BH₂ adsorbed on Mo(110) already carrying 2.9 (CH₃)₃CN adsorbates per square nanometre, slab area 1.75 × 10⁻¹⁴ cm² per cell by rev-vdW-DF2 -> minimum bond length from adsorbed-species boron to surface molybdenum 2.15 Å, minimum bond length from adsorbed-species hydrogen to surface molybdenum 2.09 Å, length of the longest B-H bond within the adsorbed species 1.25 Å